Simulation summary

Task: estimate the HSE06 result for tetragonal Co4Al3Ga (P4/mmm) (at 10 GPa).
Answer: computed electronic band gap 0.0 eV